MS0 predicts that In6Ga4As3P5Sb2 [Cm, #8] (remark: doubtful: it includes the strain energy of another functional's geometry) has a ΔE_mix vs. R3m In3Ga2P4Sb and R3m In3Ga2As4Sb of 6.130 meV atom⁻¹.